DFT results

| Compound | Space group | System | Method | Remark | Result |
|---|---|---|---|---|---|
| Ta2Ir2InSb | I-42d, #122 | temp. 600 K | r²SCAN | - | lattice thermal conductivity (a) 8.1 W/(m K); lattice thermal conductivity (b) 8.1 W/(m K); lattice thermal conductivity (c) 7.3 W/(m K) |
| Sc2Te | Pnma | at 600 K | r²SCAN | metallic, and in good metals electrons carry most of the heat; the lattice part leaves out scattering by electrons, so may be too high | lattice thermal conductivity (a) 0.89 W/(m K); lattice thermal conductivity (b) 1.4 W/(m K); lattice thermal conductivity (c) 1.2 W/(m K) |
| BiMnIrO6 | P42nm | at 300 K | r2SCAN+U | metallic, and in good metals electrons carry most of the heat; the lattice part leaves out scattering by electrons, so may be too high | lattice thermal conductivity 3.5 W/(m K); isotopically pure lattice thermal conductivity 3.5 W/(m K); lattice thermal conductivity in 100 nm grains 2.8 W/(m K); lattice thermal diffusivity 1.3 mm²/s; isochoric heat capacity 2.77 MJ/(m³ K); heat capacity weighted anharmonic linewidth percent of frequency 2.4 |
| Cd2GeSiP4 | I-4 | at 600 K | r²SCAN | - | lattice thermal conductivity (a) 5.8 W/(m K); lattice thermal conductivity (b) 5.8 W/(m K); lattice thermal conductivity (c) 5.4 W/(m K) |
| KNdTe4 | P4/nbm, #125 | temp. 300 K | r2SCAN+rVV10 | - | lattice thermal conductivity (a) 1.7 W/(m K); lattice thermal conductivity (b) 1.7 W/(m K); lattice thermal conductivity (c) 0.62 W/(m K) |
| MgInAlSe4 | I-4, #82 | temp. 600 K | r2SCAN+rVV10 | - | lattice thermal conductivity (a) 2.2 W/(m K); lattice thermal conductivity (b) 2.2 W/(m K); lattice thermal conductivity (c) 3.3 W/(m K) |
| MgAl2TeS6 | C2/c, #15 | temp. 600 K | r²SCAN | - | lattice thermal conductivity 1.6 W/(m K); isotopically pure lattice thermal conductivity 1.6 W/(m K); lattice thermal conductivity in 100 nm grains 1.2 W/(m K); lattice thermal diffusivity 0.84 mm²/s; isochoric heat capacity 1.85 MJ/(m³ K); heat capacity weighted anharmonic linewidth percent of frequency 4.5 |
| BiMg2FeO6 | R3, #146 | temp. 300 K | r2SCAN+U | - | lattice thermal conductivity 8.8 W/(m K); isotopically pure lattice thermal conductivity 8.9 W/(m K); lattice thermal conductivity in 100 nm grains 4.5 W/(m K); lattice thermal diffusivity 3.1 mm²/s; isochoric heat capacity 2.86 MJ/(m³ K); heat capacity weighted anharmonic linewidth percent of frequency 1.4 |